{"compound": "Ti-doped polar orthorhombic Hf₀.₅Zr₀.₅O₂ (Pca2₁) with Ti on 6.25% of cation sites", "system": "epitaxial constraint: polar phase (001), biaxial strain +1%, orientation of lowest energy for this phase, 1 SQS, Hf₁₅Zr₁₅Ti₂O₆₄", "method": "r²SCAN+rVV10", "remark": "not checked against measurements", "smallest pseudocubic lattice constant [Å]": 4.999, "intermediate edge length of the pseudocubic cell [Å]": 5.069, "maximum pseudocubic lattice parameter [Å]": 5.295}
{"compound": "gas-phase ion-pair formation e⁻ + CuCp(OH) → CuCp⁺ + OH⁻ + e⁻", "method": "PBE0-D3(BJ)//ωB97X-D3(BJ)", "remark": "not checked against measurements; the double hybrid and the other functionals disagree", "0 K thermochemical threshold energy [eV]": 8.83}
{"compound": "an isolated pair of neutral Ge and Xe atoms", "system": "lowest electronic state found, spin-unrestricted", "method": "scalar-relativistic r²SCAN", "N↑ − N↓ at 1.5 Å separation": 2, "N↑ − N↓ at 1.6 Å separation": 2, "N↑ − N↓ at 1.8 Å separation": 2, "N↑ − N↓ at 2 Å separation": 2, "N↑ − N↓ at 2.2 Å separation": 2, "N↑ − N↓ at 2.4 Å separation": 2}
{"compound": "reaction Ru(cymene)(tmm)* → Ru(CH2C(CH)CH2)(cymene)* + H* on Ru(0001)", "system": "cymene: p-cymene, tmm: trimethylenemethane", "method": "RPBE//rev-vdW-DF2", "remark": "the path may rise further; only an estimate, as no saddle converged; the top lies below the separated reactants or products", "TS energy vs. gas-phase reactant [eV]": 0.92}
{"compound": "gaseous CH2=CMeCOOMe", "system": "name: methyl methacrylate", "method": "CCSD(T)//ωB97X-D3(BJ)", "remark": "not checked against measurements; the ion is at best metastable", "VDE (anion) [eV]": 0.05}
{"compound": "bare tungsten(110)", "system": "reaction HfCp2Me2 → C12H15Hf* + H* (by C-H scission; HfCp2Me2 = bis(cyclopentadienyl)dimethylhafnium), surface cell area 1.13 nm²", "method": "rev-vdW-DF2//r²SCAN+rVV10", "remark": "r2SCAN+rVV10 missed its lab check on barriers; a higher saddle may lie on the way; a lower path may exist", "ETS relative to the separated reactants [eV]": -1.23}
{"compound": "gaseous SbF4", "system": "name: antimony tetrafluoride", "method": "ωB97M-V without VV10//ωB97X-D3(BJ)", "μ_tot [D]": 2.10}
{"compound": "monoclinic HfO2", "space_group": "P21/c", "system": "C on O's site next to interstitial Cu, in its lowest form at each charge", "method": "DD-r²SCAN", "remark": "not checked against measurements", "lowest principal value of the defect elastic dipole, q = -1, Fermi energy at the valence-band maximum (expansion positive) [eV]": 12.7, "middle eigenvalue of the elastic dipole tensor, charge state -1, EF at the valence band maximum (positive for lattice expansion) [eV]": 14.4, "P1 in the -1 charge state for EF = Ev (elastic dipole principal values ordered P1 ≥ P2 ≥ P3, positive for dilatation of the crystal) [eV]": 23.4}
{"compound": "gaseous PtH", "system": "name: platinum monohydride", "method": "ωB97M-V//ωB97X-D3(BJ)", "remark": "spin-contaminated", "Pt 6s component of the MO emptied upon vertical ionization [%]": 48, "Pt 5d component of the MO emptied upon vertical ionization [%]": 43, "H 1s component of the MO emptied upon vertical ionization [%]": 8, "root-mean-square orbital radius r_rms of the electron removed by vertical ionization [Å]": 1.4}
{"compound": "GaInZnO₄", "space_group": "R3m", "system": "oxygen vacancies, ordered model, O site with 1 Ga and 3 Zn neighbors, q = 0", "method": "PBEsol", "remark": "its small supercell probably lowers the symmetry; a lower structure may have been missed; this charge state may not be the stable one", "radial distance r from the vacancy site to each of the 2 nearest Zn atoms [Å]": 1.76, "separation between the vacant lattice site and its 3rd nearest zinc atom [Å]": 1.78, "shortest vacancy–Ga distance [Å]": 2.23, "radial distance r from the vacancy site to each of the 2 nearest O atoms [Å]": 2.60}
{"compound": "single Ru adatom on a single pseudomorphic layer of Pd on Mo(110)", "method": "PBEsol", "remark": "the same calculation in r2SCAN+rVV10 missed its lab check on metal adatoms; the added element's arrangement is assumed", "adsorption energy referenced to the isolated gas-phase atom (negative if bound) [eV]": -4.285}
{"compound": "AlMe3 adsorbed on fluorinated β-Ga2O3(010), with 2.9 terminal F and 8.7 bridging F per nm²", "system": "coverage 0.73 per nm², reacted: split into AlC2H6 (on F) and CH3 (on Ga), 1 Al-C bond opened", "method": "RPBE-D3//r²SCAN+rVV10", "remark": "not checked against measurements; counts from the monomer, though the vapour can be largely dimers; the surface is metastable, as it has a lower form; other products may be lower", "ΔE_ads, reactive, from the gas phase (exothermic < 0) [eV]": -2.95}
{"compound": "Ir(CH₂CHCH₂)₂* dissociation to Ir(CH₂CHCH₂)(CH₂CCH₂)* + H* on Si-terminated IrSi(011) (cell axes ordered b < a < c)", "method": "optB88-vdW//rev-vdW-DF2", "remark": "this method puts whole depositions too far uphill", "ΔEr (each adsorbed species calculated separately) [eV]": -0.14}
{"compound": "a (001) superlattice of perovskite SrTiO3 and CaZrO3", "system": "1 and 1 cation planes in turn, stress-free, space group Pc, pseudocubic axes a ≤ b", "method": "PBEsol", "remark": "the same calculation in PBEsol on the r2SCAN+rVV10 structure missed its lab check", "ion-clamped dielectric constant in the a direction": 5.11, "clamped-ion permittivity along the b axis": 5.11, "optical permittivity ε∞ along c": 5.18}
{"compound": "CuNiSb₂", "space_group": "P3̄m1", "method": "r²SCAN + Boltzmann transport", "remark": "this method missed its lab check", "a-axis electron mean free path at 295 K, ρλ/ρph [nm]": 13.0, "λc at 295 K, electron mean free path from (ρλ)_c/ρph,c [nm]": 11.5, "a-axis electron mean free path at 295 K (current-weighted average) [nm]": 14.0, "current-weighted electron mean free path along the c axis at 295 K [nm]": 12.9}
{"compound": "amorphous In-Ga-Zn oxide (In:Ga:Zn = 3:1:1)", "system": "In atom (bonded to 6 O at 2.15 to 2.32 Å), defect-free, quenched sample 3", "method": "r²SCAN", "remark": "such values missed their lab check, which had only other elements; a learned potential made the glass", "QCC C_Q for In-115 [MHz]": -142, "EFG tensor asymmetry": 0.45}
{"compound": "180°-twisted PtSe₂ bilayer shifted halfway from AbC AcB to AbC BaC stacking", "system": "-4% equibiaxial strain, bottom-up stacking notation, uppercase anions", "method": "rev-vdW-DF2", "remark": "not checked against measurements; sensitive to the choice of valence shells", "E_tot − E_tot(AbC AcB stacking) [meV per unit cell]": 22.22, "perpendicular distance between facing atomic planes of neighbouring layers [Å]": 3.124}
{"compound": "[Zn(H₂O)₆]²⁺ + HPO₄²⁻ = [Zn(HPO₄)(H₂O)₅] + H₂O (aqueous)", "system": "ligand, in any protonation state: phosphate", "method": "DLPNO-CCSD(T)/CBS//B3LYP-D4 plus ωB97M-V/SMD solvation with no outer waters", "remark": "the same calculation in ωB97M-V/SMD missed its lab check; the method's mean absolute error on like measurements is 9.5 log units", "log K for binding at 25 °C": 13.4}
{"compound": "amorphous SiO2 with 4.1 OH per nm²", "system": "F atom (bonded to Hf; one of 4 alike) of intact adsorbed HfF4, coverage 0.69 per nm²", "method": "r²SCAN ΔSCF on r²SCAN+rVV10 geometries", "remark": "its lab check passed, but had no case like this; one small patch, and a learned potential made the glass; the surface is metastable, as it has a lower form", "F 1s core-level binding energy (CLBE, from the surface's pre-adsorption vacuum level, aligned to one measured peak) [eV]": 690.57}
{"compound": "wurtzite AlN", "space_group": "P63mc", "system": "interstitial O, in the lowest form on its migration path", "method": "HSE06", "remark": "not checked against measurements", "lowest principal value of the defect elastic dipole, q = -2, Fermi energy at the valence-band maximum (expansion positive) [eV]": 3.5, "middle eigenvalue of the elastic dipole tensor, charge state -2, EF at the valence band maximum (positive for lattice expansion) [eV]": 20.9, "P1 in the -2 charge state for EF = Ev (elastic dipole principal values ordered P1 ≥ P2 ≥ P3, positive for dilatation of the crystal) [eV]": 20.9}
{"compound": "In dangling bond (backed by two P and one O) with added H near the interface of Al2O3 on In-terminated InP(001)", "system": "0.4 Å into the InP from interface 1, its upper cation-terminated (001) face against Al₂O₃", "method": "HSE06", "remark": "one site in one model; shallow levels aren't counted; a lower structure may be missing", "stable charge state for EF from EV to EC in InP [e]": 0.00}
{"compound": "AlNi", "space_group": "Pm3̄m", "system": "vacancy-assisted Ag migration, replacing nickel, with a nickel-site vacancy as its partner", "method": "r²SCAN", "remark": "this method missed its lab check; an upper bound", "diffusion activation energy at constant vacancy concentration [eV]": 2.71}
{"compound": "bare Cu(111)", "system": "C atom (bonded to O and Ru, and to Cu of the surface; one of 2 alike) of intact adsorbed tricarbonyl(1,3-cyclohexadiene)ruthenium, coverage 1.14 per nm²", "method": "r²SCAN on r²SCAN+rVV10 geometries", "remark": "at best metastable, as a reacted form is lower", "ground-state Bader charge of C [e]": 0.78, "final-state Bader charge of C, including the core-hole charge [e]": 0.08, "adsorbate's uptake of Bader electrons in response to core ionisation (overstates the charge transfer)": 1.09}
{"compound": "substitutional F impurity at a lattice site 4.7 Å beneath the (111) surface of Al", "system": "optimized geometry has F off its nominal site", "method": "r²SCAN+rVV10 on rescaled rev-vdW-DF2 geometries", "remark": "the same calculation in rev-vdW-DF2 missed its lab check on pure metals", "substitution energy ΔE_sub (F source: HF gas minus 0.5 H₂, Al sink: solid Al) [eV]": 0.27}
{"compound": "adsorbed cyclo-C(CHCH)CCHCHCH on the (211) surface of iridium", "method": "rev-vdW-DF2", "shortest interfacial C–Ir bond, adsorbate C to surface Ir [Å]": 1.99, "longest C-C bond length in the adsorbate [Å]": 1.50}
{"compound": "third intermediate in the aqueous cleavage of the Si-N bond of Si(NH2)F2-N(SiH3)2 (a cluster model of silicon nitride) by OH⁻", "system": "3 further explicit waters, etchant at 1 mol/L, associative path; at this point: adduct", "method": "ωB97M-V/SMD//B3LYP-D4", "Wiberg bond order (WBO) of the silicon–nitrogen bond to the leaving group": 0.57, "IAO charge on the central Si atom [e]": 1.84, "charge of the departing N atom in the intrinsic atomic orbital basis [e]": -1.32}
{"compound": "*CH₃CH(CH₃)OH → *CH₃C(CH₃)OH + *H over Ni(111)", "method": "r²SCAN+rVV10//rev-vdW-DF2", "remark": "the same calculation in rev-vdW-DF2 missed its lab check", "activation energy from the adsorbed reactant [eV]": 1.09, "TS energy vs. gas-phase reactant [eV]": 0.18}
{"compound": "amorphous Si₃N₄ (NH₂: 4.3 nm⁻², NH: 4.3 nm⁻²)", "system": "Cl atom (bonded to Cl, and to N of the surface) of intact adsorbed Cl2, adsorbate coverage of 0.86 per nm²", "method": "r²SCAN on r²SCAN+rVV10 geometries", "remark": "one small patch, and a learned potential made the glass; the surface is metastable, as it has a lower form; less sure, as electrons probably drifted into a level that the hole pulls down", "final-state Bader charge of Cl, including the core-hole charge [e]": 0.31, "adsorbate's uptake of Bader electrons in response to core ionisation (overstates the charge transfer)": 0.48}
{"compound": "the gas-phase dissociation SiMe3(O2CH)⁻ → SiMe3 + O2CH⁻", "method": "ωB97M-V//ωB97X-D3(BJ)", "remark": "not checked against measurements; the ion is at best metastable", "0 K dissociation energy [eV]": 1.10}
{"compound": "P substituting for Al at the Σ3 (111)[11̄0] symmetric tilt grain boundary in CsCl-type RuAl", "system": "3.24 at/nm² of solute", "method": "LAK + Landauer transport", "remark": "the same calculation in r2SCAN missed its lab check on pure metals' clean boundaries; may not be converged", "solute-induced increase in specific grain boundary resistance [fΩ m²]": 0, "specific resistance [fΩ m²]": 1.52, "average reflection probability R [%]": 67.9, "area-normalized Landauer conductance [×10¹⁵ S/m²]": 0.4457}
{"compound": "clean (111) surface of rhodium", "system": "surface Rh atom (bonded to 9 Rh, and to Se of the adsorbate; 0.1 Å above the adsorbate-free surface's top heavy atom) beside reacted H2Se (split into Se (on Rh) and 2 × H (on Rh)), adsorbate coverage of 1.01 per nm²", "method": "r²SCAN on r²SCAN+rVV10 geometries", "remark": "other products may be lower", "ground-state Bader charge of Rh [e]": -0.03, "final-state Bader charge of Rh, including the core-hole charge [e]": -0.15}
{"compound": "hexagonal GaN", "system": "Wᵢ defect, spin state with total moment 1 μB for defect charge +3 and 2 μB for defect charge +2, metastable form of the defect at charge +2", "method": "HSE06", "remark": "such values missed their lab check", "E_rel (q = +3, from the q = +2 geometry) [eV]": 0.73, "Huang–Rhys factor for lattice relaxation after the charge-state change +2 → +3, evaluated in charge state +3": 33, "effective phonon energy ħΩ in charge state +3, along the +3/+2 configuration coordinate [meV]": 19, "E_rel (q = +2, from the q = +3 geometry) [eV]": 0.57, "Huang–Rhys factor for lattice relaxation after the charge-state change +3 → +2, evaluated in charge state +2": 27, "effective phonon energy ħΩ in charge state +2, along the +3/+2 configuration coordinate [meV]": 17}